| formula | system | method | remark | quadrupole coupling C_Q of ⁷¹Ga [MHz] |
|---|---|---|---|---|
| a-InGaZnO (In:Ga:Zn = 3:2:1) | Ga atom (bonded to 4 O; 3.02 Å from the defect) at interstitial H (charge -1; as H on metal; nearest metals In at 1.8 Å, In at 2.2 Å, Ga at 3.0 Å, Zn at 3.6 Å and In at 3.7 Å) | LAK on r2SCAN geometries | such values missed their lab check; a learned potential made the glass; usually not the lowest form at this charge; includes a lasting rearrangement of the glass | -22.5 |
| amorphous In-Ga oxide (In:Ga = 2:1) | Ga atom (bonded to 4 O; 3.04 Å from the defect) at interstitial H (charge -1; as H on metal; nearest metals In at 1.8 Å, Ga at 2.5 Å, Ga at 2.8 Å, Ga at 2.9 Å and Ga at 3.0 Å) | HSE06 on r2SCAN geometries | such values missed their lab check; a learned potential made the glass; usually not the lowest form at this charge; includes a lasting rearrangement of the glass | 23.3 |
| amorphous In-Ga oxide (In:Ga = 1:5) | Ga atom (bonded to 5 O at 1.88 to 2.08 Å), defect-free, quenched sample 7 | LAK on r2SCAN geometries | such values missed their lab check; a learned potential made the glass | -9.0 |
| amorphous form of Ga2O3 | Ga atom (bonded to 5 O; 2.85 Å from the defect) at interstitial H (charge -1; as H on metal; nearest metals Ga at 1.6 Å, Ga at 2.8 Å, Ga at 2.9 Å, Ga at 3.0 Å and Ga at 3.2 Å) | HSE06 on r2SCAN geometries | such values missed their lab check; a learned potential made the glass; usually not the lowest form at this charge | 15.1 |
| a-GaZnO (Ga:Zn = 2:1) | Ga atom (bonded to 4 O; 3.11 Å from the defect) at interstitial H (charge +1; as a hydroxyl; nearest metals Zn at 2.3 Å, Ga at 2.4 Å, Zn at 2.8 Å, Ga at 3.0 Å and Ga at 3.1 Å) | HSE06 on r2SCAN geometries | such values missed their lab check; a learned potential made the glass; the sign means little, as η is near 1 | 15.9 |
| a-InGaZnO (In:Ga:Zn = 2:1:2) | Ga atom (bonded to 4 O; 3.94 Å from the defect) at an O vacancy (charge +2; the missing O was bonded to 2 In and 1 Zn; nearest metals In at 2.2 Å, In at 2.3 Å, Zn at 2.5 Å, Zn at 2.9 Å and Ga at 3.5 Å) | HSE06 on r2SCAN geometries | such values missed their lab check; a learned potential made the glass | -18.6 |
| a-GaZnO (Ga:Zn = 1:2) | Ga atom (bonded to 4 O; 3.24 Å from the defect) at interstitial H (charge -1; as H on metal; nearest metals Zn at 1.7 Å, Ga at 1.7 Å, Zn at 2.7 Å, Zn at 3.0 Å and Zn at 3.1 Å) | HSE06 on r2SCAN geometries | such values missed their lab check; a learned potential made the glass; usually not the lowest form at this charge | 17.4 |
| a-InGaZnO (In:Ga:Zn = 1:4:1) | Ga atom (bonded to 5 O; 3.61 Å from the defect) at interstitial H (charge -1; as a hydroxyl; nearest metals Ga at 2.5 Å, Ga at 2.6 Å, In at 2.8 Å, Ga at 2.8 Å and Ga at 3.6 Å) | HSE06 on r2SCAN geometries | such values missed their lab check; a learned potential made the glass; metals trap two of the electrons, and in HSE06 such forms are almost never as stable as charge +1 | 20.1 |